Calculations on the gas-phase dissociation SnCl(NH2)⁺ → Sn(NH2) + Cl⁺ with ωB97M-V//ωB97X-D3(BJ) (remark: not checked against measurements) yield a dissociation energy at 0 K of 8.06 eV.
With ωB97M-V//ωB97X-D3(BJ), we obtain for the gas-phase dissociation AlBr3(NHMe2)⁺ → AlBr2(NHMe2)⁺ + Br (remark: not checked against measurements) a dissociation energy at 0 K of 1.03 eV.
Calculations on the gas-phase dissociation iPrOH⁺ → (CH3)2COH + H⁺ (parent molecule: isopropanol) with ωB97M-V//ωB97X-D3(BJ) (remark: not checked against measurements) yield a dissociation energy at 0 K of 7.55 eV.
With ωB97M-V//ωB97X-D3(BJ), we obtain for the gas-phase unimolecular decomposition of the SiF3(NH3) cation to SiF2(NH3) + F⁺ (remark: not checked against measurements) a dissociation energy at 0 K of 16.12 eV.
Calculations on the gas-phase dissociation CF3OCF=CF2⁺ → CF2OCFCF2 + F⁺ (parent molecule: perfluoro(methyl vinyl ether)) with ωB97M-V//ωB97X-D3(BJ) (remark: not checked against measurements) yield a dissociation energy at 0 K of 13.52 eV.
With ωB97M-V//ωB97X-D3(BJ), we obtain for Cl loss from RuOCl3⁺ to give RuOCl2⁺ in the gas phase (remark: not checked against measurements) a dissociation energy at 0 K of 2.13 eV.
With ωB97M-V//ωB97X-D3(BJ), we obtain for the gas-phase dissociation SiH2ClI⁺ → SiH2I + Cl⁺ (remark: not checked against measurements) a dissociation energy at 0 K of 7.98 eV.
Calculations on the gas-phase dissociation InMeF(dmp)⁺ → InMeF + dmp⁺ (rearranged) (dmp: 3-dimethylaminopropyl) with ωB97M-V//ωB97X-D3(BJ) (remark: not checked against measurements) yield a dissociation energy at 0 K of 0.60 eV.
Calculations on the gas-phase dissociation CHClI2⁻ (in loosely held pieces) → CHClI + I⁻ with ωB97M-V//ωB97X-D3(BJ) (remark: not checked against measurements) yield a dissociation energy at 0 K of 0.41 eV.
Calculations on loss of Cl⁻ from gaseous ZrCl(OH)3⁻ to give Zr(OH)3 with ωB97M-V//ωB97X-D3(BJ) (remark: not checked against measurements; the ion is at best metastable; a dipole-bound anion wouldn't show in this basis) yield a dissociation energy at 0 K of 1.54 eV.
Calculations on the gas-phase dissociation Cu(OtBu)⁺ → Cu⁺ + OtBu with ωB97M-V//ωB97X-D3(BJ) (remark: not checked against measurements) yield a dissociation energy at 0 K of 2.31 eV.
With ωB97M-V//ωB97X-D3(BJ), we obtain for the gas-phase fragmentation [SbHF2]⁺ (rearranged structure) → [SbHF]⁺ + F (remark: not checked against measurements) a dissociation energy at 0 K of 4.08 eV.
Calculations on the gas-phase unimolecular decomposition of the ReS3 cation to ReS2 + S⁺ with ωB97M-V//ωB97X-D3(BJ) (remark: not checked against measurements) yield a dissociation energy at 0 K of 5.91 eV.
Calculations on the gas-phase dissociation WF4⁻ → WF3 + F⁻ with ωB97M-V//ωB97X-D3(BJ) (remark: not checked against measurements; a ground state's spin is unsure) yield a dissociation energy at 0 K of 4.21 eV.
Calculations on the gas-phase dissociation SiH2(PMe3)⁻ (in loosely held pieces) → SiH(PMe3) + H⁻ with ωB97M-V//ωB97X-D3(BJ) (remark: not checked against measurements; the ion is at best metastable; a dipole-bound anion wouldn't show in this basis) yield a dissociation energy at 0 K of 2.13 eV.
Calculations on the reaction SiF(NH2)3⁺(g) → SiF(NH2)2⁺(g) + NH2(g) with ωB97M-V//ωB97X-D3(BJ) (remark: not checked against measurements) yield a dissociation energy at 0 K of 2.13 eV.